DFT results

According to r2SCAN, AlCoPt [Cmcm, orthorhombic] has a spin-spiral stabilization energy relative to the most stable collinear configuration of 0.0 meV per magnetic atom, a twist rate of the spin spiral of 0 ° per nm and a spin-spiral turn angle between the closest neighbors that turn, measured from collinear alignment of 0.00 °. At the r²SCAN+U level, O₅TaW [P2₁/c, monoclinic] shows a spin-spiral stabilization energy relative to the most stable collinear configuration of 0.0 meV per magnetic atom, a twist rate of the spin spiral of 0 ° per nm, a spin-spiral turn angle between the closest neighbors that turn, measured from collinear alignment of 0.00 ° and a proportion of the spin-twist energy penalty cancelled by competing interactions of 5 %. At the r²SCAN+U level, Fe₃In₄MnO₁₂ [P6̄m2, hexagonal] shows a spin-spiral stabilization energy relative to the most stable collinear configuration of 10.4 meV per magnetic atom, a twist rate of the spin spiral of 715 ° per nm, a spin-spiral period of 5 angstrom and a spin-spiral turn angle between the closest neighbors that turn, measured from collinear alignment of 60 °. According to r²SCAN+U, O₂V [C2/c, monoclinic] has a spin-spiral stabilization energy relative to the most stable collinear configuration of 0.0 meV per magnetic atom, a twist rate of the spin spiral of 0 ° per nm, a spin-spiral turn angle between the closest neighbors that turn, measured from collinear alignment of 0.00 ° and a proportion of the spin-twist energy penalty cancelled by competing interactions of 0.00 %. According to r2SCAN, CoO₂Sr [Pca2₁, orthorhombic] has a spin-spiral stabilization energy relative to the most stable collinear configuration of 0.0 meV per magnetic atom, a twist rate of the spin spiral of 0 ° per nm and a spin-spiral turn angle between the closest neighbors that turn, measured from collinear alignment of 0.00 °. According to r²SCAN+U, ilmenite-type MnO₃Ti has a spin-spiral stabilization energy relative to the most stable collinear configuration of 0.0 meV per magnetic atom, a twist rate of the spin spiral of 0 ° per nm, a spin-spiral turn angle between the closest neighbors that turn, measured from collinear alignment of 0.00 ° and a proportion of the spin-twist energy penalty cancelled by competing interactions of 5 %. According to r²SCAN+U, NaCu2O2 [C2/m] has a spin-spiral stabilization energy relative to the most stable collinear configuration of 1.6 meV per magnetic atom, a spin-spiral period of 17 angstrom, a spin-spiral turn angle between the closest neighbors that turn, measured from collinear alignment of 62 ° and a twist rate of the spin spiral of 213 ° per nm. At the r²SCAN+U level, Mg₇Mn₆NiO₁₄ [R3̄, rhombohedral] shows a spin-spiral stabilization energy relative to the most stable collinear configuration of 1.1 meV per magnetic atom, a spin-spiral period of 10 angstrom, a spin-spiral turn angle between the closest neighbors that turn, measured from collinear alignment of 86 ° and a twist rate of the spin spiral of 356 ° per nm. At the r²SCAN+U level, Gd₂NiO₄ [I4/mmm, tetragonal] shows a spin-spiral stabilization energy relative to the most stable collinear configuration of 0.0 meV per magnetic atom, a proportion of the spin-twist energy penalty cancelled by competing interactions of 100 %, a spin-spiral turn angle between the closest neighbors that turn, measured from collinear alignment of 0.00 ° and a twist rate of the spin spiral of 0 ° per nm. According to r²SCAN+U, AlFeO₆Sc₂ [P31m, trigonal] has a spin-spiral stabilization energy relative to the most stable collinear configuration of 0.0 meV per magnetic atom, a twist rate of the spin spiral of 0 ° per nm and a spin-spiral turn angle between the closest neighbors that turn, measured from collinear alignment of 0.00 °. According to r2SCAN, Co₈Mn [I4/mmm, tetragonal] has a spin-spiral stabilization energy relative to the most stable collinear configuration of 0.0 meV per magnetic atom, a proportion of the spin-twist energy penalty cancelled by competing interactions of 15 %, a spin-spiral turn angle between the closest neighbors that turn, measured from collinear alignment of 0.00 ° and a twist rate of the spin spiral of 0 ° per nm. At the r²SCAN+U level, Ba₄Mo₂O₁₂Tc [R3̄m, rhombohedral] shows a spin-spiral stabilization energy relative to the most stable collinear configuration of 5.2 meV per magnetic atom, a twist rate of the spin spiral of 205 ° per nm, a spin-spiral period of 18 angstrom and a spin-spiral turn angle between the closest neighbors that turn, measured from collinear alignment of 62 °. At the r²SCAN+rVV10 level, GeNd₂O₁₂PdRu₂ [P312, trigonal] shows a spin-spiral stabilization energy relative to the most stable collinear configuration of 0.8 meV per magnetic atom, a twist rate of the spin spiral of 497 ° per nm, a spin-spiral period of 7 angstrom and a spin-spiral turn angle between the closest neighbors that turn, measured from collinear alignment of 82 °. According to r²SCAN+rVV10, AlGaMnSeTe₃ [Pmn2₁, orthorhombic] has a spin-spiral stabilization energy relative to the most stable collinear configuration of 7.3 meV per magnetic atom, a twist rate of the spin spiral of 271 ° per nm, a spin-spiral period of 13 angstrom and a spin-spiral turn angle between the closest neighbors that turn, measured from collinear alignment of 68 °. According to r²SCAN+U, Fe₃GaIn₃MnO₁₂ [P6₃/mmc, hexagonal] has a spin-spiral stabilization energy relative to the most stable collinear configuration of 12.3 meV per magnetic atom, a twist rate of the spin spiral of 363 ° per nm, a spin-spiral period of 10 angstrom and a spin-spiral turn angle between the closest neighbors that turn, measured from collinear alignment of 61 °. According to r²SCAN+U, Cd₄NiO₅ [R3̄m, rhombohedral] has a spin-spiral stabilization energy relative to the most stable collinear configuration of 0.5 meV per magnetic atom, a twist rate of the spin spiral of 283 ° per nm, a spin-spiral period of 13 angstrom and a spin-spiral turn angle between the closest neighbors that turn, measured from collinear alignment of 88 °.